Task: estimate the HSE06+D3 result for an atomically thin sheet of orthorhombic AsO$_{2}$ (No. 62) (2-layer stack).
Answer: ionization potential (IP) 9.92 eV

Q: What does PET-OMAD-S+D3(BJ) (machine-learned potential) give for a neutral Se-on-Hg antisite (site 3 of 3) in CdHg6SeTe6 (Imm2) (28-atom cell, from the pure elements)?
A: The E$_{f}$ is 1.10 eV.